Within r2SCAN+rVV10, F-43m TbNiSb(110) deposited on Pmn2_1 AgCd2GaS4(100) is found to have an interfacial work of separation of 1.49 J m-2, a shortest nearest-neighbour distance across the interface of 2.25 Å and an interface dipole potential step ΔV of -1.06 eV.